With DFT (r2SCAN), we obtain for Pa6NpN12 (R-3) a one-dimensional rms displacement of Pa atoms at 298 K of 0.052 Å, a one-dimensional rms displacement of Np atoms at 298 K of 0.048 Å and a one-dimensional rms displacement of N atoms at 298 K of 0.074 Å.

Calculations on BaThBr6 (Pmma) with r2SCAN+rVV10 yield a one-dimensional rms displacement of Ba atoms at 298 K of 0.128 Å, a one-dimensional rms displacement of Th atoms at 298 K of 0.105 Å and a one-dimensional rms displacement of Br atoms at 298 K of 0.127 Å.

Calculations on lanthanum niobate (P2/c) with DFT (r2SCAN) yield a one-dimensional rms displacement of La atoms at 298 K of 0.067 Å, a one-dimensional rms displacement of Nb atoms at 298 K of 0.064 Å and a one-dimensional rms displacement of O atoms at 298 K of 0.086 Å.

With r2SCAN+rVV10, we obtain for CrSbS4 (C2/m) a one-dimensional rms displacement of Cr atoms at 298 K of 0.084 Å, a one-dimensional rms displacement of Sb atoms at 298 K of 0.088 Å and a one-dimensional rms displacement of S atoms at 298 K of 0.091 Å.

Calculations on Ag2SiSe3 (P21/c) with DFT (r2SCAN) yield a one-dimensional rms displacement of Ag atoms at 298 K of 0.190 Å, a one-dimensional rms displacement of Si atoms at 298 K of 0.115 Å and a one-dimensional rms displacement of Se atoms at 298 K of 0.131 Å.

With r2SCAN+rVV10, we obtain for β-silver tetraiodomercurate(II) a one-dimensional rms displacement of Ag atoms at 298 K of 0.239 Å, a one-dimensional rms displacement of Hg atoms at 298 K of 0.211 Å and a one-dimensional rms displacement of I atoms at 298 K of 0.189 Å.

With r2SCAN+U, we obtain for BaSr2CrO5 (I4/mcm) a one-dimensional rms displacement of Ba atoms at 298 K of 0.090 Å, a one-dimensional rms displacement of Sr atoms at 298 K of 0.082 Å, a one-dimensional rms displacement of Cr atoms at 298 K of 0.070 Å and a one-dimensional rms displacement of O atoms at 298 K of 0.111 Å.

With r2SCAN+rVV10, we obtain for TlAgTe (Pnma) a one-dimensional rms displacement of Tl atoms at 298 K of 0.178 Å, a one-dimensional rms displacement of Ag atoms at 298 K of 0.193 Å and a one-dimensional rms displacement of Te atoms at 298 K of 0.140 Å.